DFT results

[HSE06 on r²SCAN geometries] GaN (P63mc), Cd on Ga's site at the threading mixed (a+c) dislocation, Burgers vector 1/3⟨11-23⟩, line along [0001], glide plane (1-100), lowest core structure found, one defect per 10.4 Å of line (remark: the same calculation in r2SCAN missed its lab check in Si; may not be converged with the cell's size; the clean core glided as it trapped holes): E_b to the dislocation (E_b > 0 attractive), E_F − E_VBM = 1 eV = 2.24 eV, E_b to the dislocation (E_b > 0 attractive), E_F − E_VBM = 2.79 eV = 1.84 eV
[DFT-r2SCAN] GaAs (F4̄3m, no. 216), Ga-site Si at the Ga core of the 90° Lomer dislocation, Burgers vector 1/2⟨110⟩, line along ⟨110⟩, glide plane (001), core structure: 5/7 ring, one defect per 16.0 Å of line (remark: this method missed its lab check in Si; the clean dislocation would itself be charged; includes the potential of a charged line, which depends on the cell; the crystal between the cell's cores is strongly sheared): defect–dislocation binding energy for q = +1, positive for attraction = 1.01 eV
[DFT-r2SCAN] AlN (P63mc), Se on N's site at the threading mixed (a+c) dislocation, Burgers vector 1/3⟨11-23⟩, line along [0001], glide plane (1-100), lowest core structure found, one defect per 10.0 Å of line (remark: this method missed its lab check in Si; the core shifts or is rebuilt, so it depends on the defects' spacing; may not be converged with the cell's size): E_b to the dislocation (E_b > 0 attractive), E_F − E_VBM = 0.9 eV = 3.16 eV, E_b to the dislocation (E_b > 0 attractive), E_F − E_VBM = 3.58 eV = 5.55 eV
[DFT-r2SCAN] SiC (P6₃mc, no. 186), N interstitial at the C-core 90° basal Shockley partial dislocation, 4H polytype, Burgers vector 1/3⟨1-100⟩, line along ⟨11-20⟩, glide plane (0001), core structure: glide set, with the single-period reconstruction, one defect per 12.3 Å of line (remark: this method missed its lab check in Si; the core shifts or is rebuilt, so it depends on the defects' spacing): defect–dislocation binding energy at midgap E_F, q = +1 at the core and q = 0 in the bulk, positive for attraction = 5.99 eV, defect–dislocation binding energy for q = +1, positive for attraction = 6.72 eV, defect–dislocation binding energy for q = 0, positive for attraction = 5.77 eV, defect–dislocation binding energy for q = -1, positive for attraction = 5.26 eV
[dielectric-dependent r²SCAN hybrid on r²SCAN geometries] GaP (F4̄3m, no. 216), vacant Ga site at the P-core 30° Shockley partial dislocation, Burgers vector 1/6⟨112⟩, line along ⟨110⟩, glide plane (111), core structure: glide set, with its core atoms paired along the line, one defect per 15.4 Å of line (remark: the same calculation in r2SCAN missed its lab check in Si; includes the potential of a charged line, which depends on the cell; a neighbour fills the vacancy at the core or in the bulk): defect–dislocation binding energy at midgap E_F, q = -1 at the core and q = -2 in the bulk, positive for attraction = 1.19 eV
[HSE06 on r²SCAN geometries] Si (Fd3̄m, no. 227), interstitial Ni at the Frank partial of vacancy type, Burgers vector 1/3⟨111⟩, line along ⟨110⟩, fault plane (111), core structure: 5/7 ring, with every atom fourfold, one defect per 15.4 Å of line (remark: the same calculation in r2SCAN missed its lab check): E_b to the dislocation (E_b > 0 attractive), E_F − E_VBM = 0.17 eV = 0.66 eV, E_b to the dislocation (E_b > 0 attractive), E_F − E_VBM = 0.92 eV = 0.66 eV
[DFT-r2SCAN] GaSb (F4̄3m, no. 216), C_Sb at the Sb core of the 90° Shockley partial dislocation, Burgers vector 1/6⟨112⟩, line along ⟨110⟩, glide plane (111), core structure: glide set, with the double-period reconstruction, one defect per 17.3 Å of line (remark: this method missed its lab check in Si; includes the potential of a charged line, which depends on the cell): E_b to the dislocation (E_b > 0 attractive), E_F − E_VBM = 0.07 eV = 0.93 eV, E_b to the dislocation (E_b > 0 attractive), E_F − E_VBM = 0.35 eV = 0.93 eV
[HSE06 on r²SCAN geometries] C (Fd3̄m, no. 227), V_C at the 90° Shockley partial dislocation line, Burgers vector 1/6⟨112⟩, line along ⟨110⟩, glide plane (111), core structure: glide set, with the double-period reconstruction, one defect per 10.1 Å of line (remark: the same calculation in r2SCAN missed its lab check in Si): E_b to the dislocation (E_b > 0 attractive), E_F − E_VBM = 0.01 eV = 2.51 eV, E_b to the dislocation (E_b > 0 attractive), E_F − E_VBM = 4.81 eV = 3.36 eV
[DFT-r2SCAN] InP (F4̄3m, no. 216), magnesium on the indium sublattice at the P-core 30° Shockley partial dislocation, Burgers vector 1/6⟨112⟩, line along ⟨110⟩, glide plane (111), core structure: glide set, with its core atoms paired along the line, one defect per 16.7 Å of line (remark: this method missed its lab check in Si; includes the potential of a charged line, which depends on the cell): defect–dislocation binding energy for q = -1, positive for attraction = 0.38 eV